Computed values

Q: What does DD-r2SCAN give for W on Hf's site next to interstitial H in monoclinic HfO2 (P21/c) (net spin 2 μB at charge -1 and 1 μB at charge -2, in a metastable form at charge -2) (remark: the carrier changes its orbital on the way; from an extrapolated curve; such barriers missed their lab check, and real ones can be far lower)?
A: The classical electron capture barrier at charge -1 from the configuration coordinate diagram is 0.12 eV and the Marcus activation energy for electron capture by the defect in charge state -1 is 0.13 eV.

Task: estimate the HISS result for an O vacancy with added H near the interface of Al-doped HfO2/SiO2 on Si(001) (0.5 Å into the amorphous SiO2 from interface 2, the first interface of SiO2 with HfO2) (remark: one site in one model; the passivant doesn't stay bonded at the defect; includes a wider rearrangement of the stack; the same calculation in HSE06 missed its lab check).
Answer: Fermi energy relative to the Si VBM at which charge states +1 and -1 are equally stable 0.92 eV

Q: What does DFT (r2SCAN) give for P substituting for Cu at the coincidence interface of Al-terminated θ-CuAl2(001) with Ti(0001) (solute coverage 1 atom per 1.08 nm², 3:15 coincidence cell, 15° rotation, Ti strained 0.1% and -3.6%) (remark: not checked against measurements; an idealized interface, with no sites tried inside the Ti; the partner has distorted; the host has moments that may be an artifact; the interface was relaxed in a higher electronic state; the conductor would break within itself first; the fracture surfaces are metastable)?
A: The free-surface segregation energy from a substitutional site in bulk CuAl2 (negative if bound), solute on the CuAl2 fracture surface is -1.30 eV.

Task: estimate the harmonic transition-state theory on r2SCAN+rVV10//rev-vdW-DF2 result for the reaction SiH3Cl* → SiH3* + Cl* on Si-terminated PtSi(011) (axes b < a < c) precovered with 3.8 CH3 per nm² (1.58 nm² cell) (remark: the same calculation in rev-vdW-DF2 missed its lab check on clean surfaces' barriers).
Answer: decadic logarithm of the forward rate coefficient in s⁻¹ at 200 °C 6.6, decadic logarithm of the forward rate coefficient in s⁻¹ at 300 °C 7.5, decadic logarithm of the forward rate coefficient in s⁻¹ at 400 °C 8.1, log10 of the reverse rate coefficient in s⁻¹ per surface site at 300 °C, for unit coverages of the reacting species -6.2 and log10 of the probability of reaction per impinging gas molecule at 300 °C, provided the layer does not block it -4.4

Q: What does r2SCAN+rVV10 on rescaled r2SCAN geometries give for S_i diffusion in dititanium nitride (P42/mnm) (resting state: S_N + kicked-out N) (remark: not checked against measurements; the lowest interstitial has a host atom off its site, which may take a high barrier to reach; in the undisturbed crystal it would dissolve less, bind to vacancies more strongly and perhaps move faster; reaching this path from the most stable site may cost more)?
A: The migration barrier for 3D diffusion without ZPE correction is 2.86 eV and the E_m for 3D diffusion (incl. r2SCAN ZPE) is 2.85 eV.

Q: What does DFT (r2SCAN) give for an In atom (bonded to 6 O; 2.61 Å from the defect) at interstitial H (charge +1; as a hydroxyl; nearest metals Zn at 2.4 Å, Zn at 2.5 Å, In at 2.6 Å, Zn at 2.6 Å and Zn at 3.0 Å) in amorphous In-Zn mixed oxide with a molar In-to-Zn ratio of 2:1 (remark: such values missed their lab check, which had only other elements; a learned potential made the glass; the sign means little, as η is near 1)?
A: The ¹¹⁵In NQCC (C_Q) is 123 MHz and the EFG asymmetry parameter η is 0.91.

Task: estimate the hybrid DFT (HSE06) result for an O atom (bonded to 2 Si at 1.60 to 1.61 Å with an angle of 142°; 3.5 Å from the defect's centre; 4.2 Å into the amorphous Si4O5N2 from the other interface) at an N dangling bond (backed by two Si) with O in place of the N (charge 0; 3.6 Å into the amorphous Si4O5N2 from the interface) in a stack of Si4O5N2-covered Si(001) (remark: one small model of the interface).
Answer: ground-state intrinsic atomic orbital (IAO) charge on the oxygen atom -0.91 e

Q: What does RPBE//rev-vdW-DF2 give for CH3 adsorbed on I-precovered Mo(321) with 6.3 I atoms per nm² (simulation cell of 1.11 nm² in the surface plane) (remark: the same calculation in rev-vdW-DF2 missed its lab check on clean surfaces)?
A: The ΔE_ads (negative for stable adsorption) is -1.48 eV and the ΔE_ads relative to the clean surface (positive = weaker adsorption) is 0.87 eV.

Q: What does r2SCAN with a full core hole give for an O atom (neighbours Ga at 1.86 Å (which has 5 O), Ga at 1.90 Å (5 O), Zn at 2.00 Å (5 O)) in amorphous Ga-Zn mixed oxide with a molar Ga-to-Zn ratio of 2:1 (quenched, defect-free, sample ID 1, 1 eV broadening applied, energy calibrant: measured ZnO peak) (remark: such values missed their lab check; a learned potential made the glass)?
A: The O K-edge absorption onset at a cross section of 0.25 Mb is 532.35 eV, the O K-edge XAS centroid (528–548 eV) is 538.69 eV, the 1st peak energy in O K-XANES (of 2 peaks) is 534.3 eV and the energy of the 2nd of 2 peaks in the O K-edge XANES is 538.7 eV.

Task: estimate the B2GP-PLYP-D3(BJ)//ωB97X-D3(BJ) result for gaseous VH(NHMe)3 (name: hydridotris(methylamido)vanadium) (remark: not checked against measurements; spin-contaminated).
Answer: anion VDE 1.18 eV

Task: estimate the RPBE ΔSCF on r2SCAN+rVV10 geometries result for a C atom (bonded to 3 H and C; one of 4 alike) of intact adsorbed Hf(NEtMe)4 on bare, unpassivated (100) TiN (surface coverage 0.56 nm⁻²) (remark: not checked against measurements; the hole is probably overscreened in this small cell; a charge-transfer final state, so the main line may lie higher).
Answer: core-level C 1s binding-energy shift (relative to C bonded to 3 H and C in gaseous Hf(NEtMe)4, after adding the adsorbate-free surface's work function) -1.25 eV

Q: What does hybrid DFT (HSE06) give for a nearest-neighbor v_O–Ta_Zr pair in monoclinic zirconium oxide (P21/c) (charge 0, spin 1/2, on the O site with 4 Zr at a mean 2.21 Å, about C1 symmetry, nucleus: Zr with 6 O at 2.08 to 2.22 Å, 3.34 Å from the atom with the most spin) (remark: hardly checked against measurements for such a metal; the isotropic part is numerically unsure by about 3 MHz; the isotropic part lacks core polarization)?
A: The A(⁹¹Zr) principal value (smallest in magnitude) is 9.75 MHz, the intermediate-magnitude principal value of the ⁹¹Zr hyperfine tensor is 15.5 MHz and the ⁹¹Zr principal hyperfine coupling constant of largest magnitude is 19.3 MHz.

Task: estimate the r2SCAN+rVV10 result for vacancy-compensated La-doped ZrO2 (monoclinic, P21/c) with 6.25% La on cation sites and 1.56% vacancies on O sites (Zr30La2O63 SQS supercell, one configuration, matched to the polar phase's (001) plane at 0% biaxial strain, own lowest-energy orientation) (remark: not checked against measurements).
Answer: relative energy (polar Pca2_1 film = 0) -6.7 meV per formula unit

Task: estimate the HSE06 on r2SCAN geometries result for an In atom (bonded to 6 O; to 5 O without the defect; 2.04 Å from the defect) at an O vacancy with one H 4.3 Å away (charge +1; as H on metal; the missing O was bonded to 1 In and 2 Ga; the metals nearest to the vacant site are Ga at 1.9 Å, In at 2.0 Å, Ga at 2.3 Å, In at 2.9 Å and Ga at 3.5 Å) in amorphous In-Ga oxide (In:Ga = 1:2) (remark: such values missed their lab check, which had only other elements; a learned potential made the glass).
Answer: ¹¹⁵In NQCC (C_Q) -285 MHz

Q: What does r2SCAN+rVV10//rev-vdW-DF2 give for the reaction Co(CO)3(NO)* → Co(CO)3* + NO* on Si-terminated CoSi2(111) precovered with 8.1 H per nm² (1.12 nm² cell) (remark: the same calculation in rev-vdW-DF2 missed its lab check on clean surfaces' barriers; the layer rearranges into a lower form than its reference; counts from the reactant's rearranged layer; the top may be too high, as its layer is in a higher form than the reactant's; DFT didn't follow the whole path)?
A: The activation energy from the adsorbed reactant is 0.17 eV.

Q: What does HSE06-D3(BJ)//r2SCAN+rVV10 give for the reaction N-SiH2(NHtBu)* + H → N-SiH2* + tBuNH2 (ligand's removal by a hydrogen atom; following N-H* + SiH2(NHtBu)2 → N-SiH2(NHtBu)* + tBuNH2; the grafted Si is bonded to one NH of the surface) on β-Si3N4(0001) terminated with 6.0 NH2 and 6.0 NH groups per nm² (periodic cell with a 1.50 nm² cross section) (remark: not checked against measurements; includes a rearrangement after desorption; the saddle covers only part of the step)?
A: The overall energy barrier including desorption (largest rise from any state to a subsequent one) is 0.46 eV.

Task: estimate the DFT (r2SCAN) result for an O atom (bonded to 2 In, 1 Ga and 1 Zn; 3.54 Å from the defect) at interstitial H (charge -1; as H on metal; nearest metals Ga at 1.6 Å, Ga at 2.7 Å, Zn at 2.7 Å, Zn at 3.0 Å and Zn at 3.3 Å) in amorphous In-Ga-Zn oxide (In:Ga:Zn = 1:2:1) (remark: such values missed their lab check; a learned potential made the glass; usually not the lowest form at this charge).
Answer: ¹⁷O QCC (C_Q) 4.41 MHz and EFG asymmetry parameter η 0.38

Q: What does hybrid DFT (HSE06) give for an arsenic dangling bond with two Ga neighbours and one Al neighbour plus an added H atom, near an Al2O3/GaAs(001) (As-terminated) interface (1.0 Å from interface 2 on the GaAs side, bottom As-terminated GaAs(001) surface in contact with Al2O3) (remark: one site in one model; shallow levels aren't counted; a lower structure may be missing)?
A: The stable defect charge at E_F − E_V = 0, with E_V that of GaAs is 2 e and the q(E_F = E_CBM), GaAs is 0.00 e.

Q: What does r2SCAN+rVV10//rev-vdW-DF2 give for CH3CH2CHC on Si-terminated HfSi(210) (b < c < a setting) (remark: the same calculation in rev-vdW-DF2 missed its lab check)?
A: The ΔE_form (ref. CH4(g) and H2(g)) is 3.51 eV.

Q: What does HISS give for interstitial O2 in amorphous In-Ga-O (In:Ga = 1:5) (void-adjacent site where it sits as triplet O2 in charge state 0, neither O bonded to a metal) (remark: a learned potential made the glass; not checked against measurements, and a related check on crystals missed; one site in one model)?
A: The transition level (0/-2) below E_c is 1.32 eV, the acceptor level (0/-1) below E_c is 1.66 eV and the double acceptor level (-1/-2) below E_c is 0.99 eV.

Task: estimate the HSE06 ΔSCF on r2SCAN geometries result for a Ga atom (with a share of the trapped electrons; neighbours O at 1.81, 1.93 and 1.99 Å; nearest metal Ga at 2.66 Å; 1.48 Å from the defect) at an O vacancy (charge 0; the missing O was bonded to 2 Ga and 1 Zn; nearest metals Ga at 1.5 Å, Ga at 1.5 Å, Zn at 2.0 Å, Ga at 2.9 Å and Zn at 3.5 Å) in amorphous InGaZnO_x (In/Ga/Zn molar ratio 1/3/2) (remark: not checked against measurements; a learned potential made the glass).
Answer: E_B(Ga 2p) − ⟨E_B(Ga 2p, defect-free film)⟩ 0.00 eV

Task: estimate the r2SCAN+rVV10 on r2SCAN geometries result for one impact of a neutral 5 eV O atom on amorphous SiO2 (1.4 free OH nm⁻²) (incident along the normal, aimed at a point 0.1 Å from the highest Si atom, on a line that passes 1.28 Å from O at the top and 1.96 Å from H 0.1 Å above the top, slab at 0 K, at the moment of the greatest force on the projectile) (remark: not checked against measurements; one trajectory, not a mean; a learned potential made the glass).
Answer: potential energy V (zero for the slab at rest with the projectile far away) 2.48 eV

Q: What does HISS give for interstitially incorporated H close to where the SiO2 film meets the 4H-SiC(1-100) substrate (within amorphous SiO2, 5.6 Å off interface 2, attached to 1 O in charge state q = +1, to 1 O in charge state q = -1) (remark: one site in one model; one charge is only metastable; includes a wider rearrangement of the stack; its rebonding leaves an atom further out short of a bond; involves a charge that breaks a bond of the interface's own; the H stays a proton, with its electrons on the stack's own atoms; not converged with the cell's size; its depth differs with its charge; the same calculation in HSE06 missed its lab check)?
A: The position of the 0/-1 charge transition level relative to the valence-band maximum of 4H-SiC is -0.09 eV.

Task: estimate the hybrid DFT (HSE06) result for an O atom (bonded to 2 Si at 1.63 to 1.66 Å with an angle of 131°; 1.5 Å from the defect's centre; 5.4 Å into the amorphous SiO2 from the interface) at interstitial H (charge +1; 4.1 Å into the amorphous SiO2 from the interface) in a stack of amorphous SiO2 on amorphous InGaZnO4 (remark: one small model of the interface).
Answer: ground-state intrinsic atomic orbital (IAO) charge on the oxygen atom -0.90 e

Q: What does ωB97M-V//ωB97X-D3(BJ) give for the exchange reaction NiCl2(g) + Zn(C2H5)2(g) → Ni(C2H5)Cl(g) + Zn(C2H5)Cl(g) (remark: not checked against measurements)?
A: The enthalpy change from reactants to products at 298 K is -14.9 kJ/mol, the Gibbs free energy of reaction at 100 °C and 1 bar is -12.5 kJ/mol, the Gibbs free energy of reaction at 200 °C and 1 bar is -12.6 kJ/mol, the Gibbs free energy of reaction at 300 °C and 1 bar is -12.7 kJ/mol and the Gibbs free energy of reaction at 400 °C and 1 bar is -12.9 kJ/mol.

Task: estimate the DD-RSH-CAM result for the point defect Sr_Ga in luzonite-type Ga0.75Al0.25As (ordered phase of the alloy).
Answer: shortest Sr–As bond length, q = 0 2.85 angstrom, Sr off-site displacement, q = 0 0.54 angstrom, shortest Sr–As bond length, q = -1 2.86 angstrom and Sr off-site displacement, q = -1 0.57 angstrom

Task: estimate the r2SCAN+rVV10 on rescaled PBEsol geometries result for the indium impurity atom on the (110) facet of wolfram (Im-3m) (surface: vicinal (5 4 -1) (no reconstruction), step-edge direction: [1-11], terrace width: 11.6 Å, coverage: 1 In per 8.2 Å of step, reference: In substituted for top-layer W at mid-terrace) (remark: not checked against measurements).
Answer: site energy E_site of an impurity substituting for a host W atom in the step-edge row -0.28 eV, site energy E_site of an impurity substituting for an outermost-layer W atom at the bottom of the step 1.55 eV, site energy as a step-attached adatom (extra W atom referenced to the bulk) -0.36 eV and energy of the terrace adatom site, with the extra W atom at its bulk chemical potential 0.42 eV

Q: What does DFT (r2SCAN) give for Co on the Si site at the (131) twin boundary in C54 TiSi2 (one solute per 0.73 nm² of boundary, lattice parameters ordered a < b < c) (remark: not checked against measurements)?
A: The Rice-Wang strengthening energy per solute atom (positive = strengthening, negative = embrittling), solute left at its as-cleaved site is 0.50 eV, the change in work of separation per unit area (solute left in its as-cleaved position) is 0.11 J/m2 and the surface segregation energy from a substitutional site in bulk TiSi2, solute left at its as-cleaved site (negative if bound) is -0.72 eV.

Task: estimate the RPBE on r2SCAN geometries result for Ta migration by the vacancy mechanism in Ti3SiC2 (P63/mmc) (starting from Ta on Si's site and a vacancy of Si, whose lowest pair has Ta moved to Ti's site) (remark: not checked against measurements; activation energies built on it missed their lab check).
Answer: migration energy in the (001) plane 1.17 eV and energy of the highest solute–vacancy exchange transition state above the lowest-energy solute–vacancy pair 1.17 eV

Task: estimate the LC-ωPBE-D3(BJ)/SMD//B3LYP-D4 result for Nb–N bond cleavage in NbO(OH)2-NHNbO(OH)2 (a cluster model of an oxidized niobium nitride surface) by HF in aqueous solution (with 3 extra explicit water molecules and 1 M etchant, route where the new group first attaches to the metal) (remark: this method missed its lab check; the metal has fewer neighbors than in many solids, so may react far more easily than its film; the metal may hold too few waters; ωB97M-V's barriers on metals are below measured ones; forms with a further bridge, which can be much lower, were left out).
Answer: Gibbs free energy of activation ΔG‡ at 25 °C for the greatest climb from the reactants or any previously reached minimum 30.8 kJ/mol and common logarithm of the transition-state theory (TST) rate per bond per second in 1 molar etchant at 25 °C 7.4

Task: estimate the PBEsol on HSE06 geometries result for the point defect W_Ge in germanium-I (at the measured lattice, charge -1, spin 1/2, about D2d symmetry, nucleus: W with 4 Ge at 2.44 to 2.45 Å, part of the defect and with the most spin) (remark: transition-metal guests' couplings missed their lab check; the orbital term is left out, and may be large; the isotropic part lacks core polarization).
Answer: axial hyperfine parameter b for ¹⁸³W (with A∥ = a + 2b) 17.7 MHz

Q: What does r2SCAN+rVV10 give for a coherent, periodic (110) multilayer of perovskite-phase BaTiO3 and BaSnO3 ((m, n) = (1, 1) cation layers, stress σ = 0, space group P4mm) (remark: not checked against measurements)?
A: The average bond length at the Ba sites is 2.873 angstrom, the min. Ba bond length is 2.848 angstrom, the effective number of nearest neighbors around Ba is 11.9, the largest barium shift from the ideal position is 0.06 angstrom, the average bond length at the Sn sites is 2.067 angstrom and the min. Sn bond length is 2.055 angstrom.